First-principles data

1. Si(100)-(2×1) with every dimer capped by one OH and one H, the OH groups aligned on one side of the row, C atom (in C5H9N2, which has no bond to the surface; bonded to 3 H and N; C-N 1.45 Å) of reacted 1,3-dimethylimidazol-2-ylidene (turned into C5H9N2 (with H from the slab, with no bond to the surface)), coverage 0.85 per nm²: HSE06 ΔSCF on r2SCAN+rVV10 geometries (remark: other products may be lower) BE(C 1s) relative to E_vac of the surface prior to adsorption (single-line experimental calibration) 292.26 eV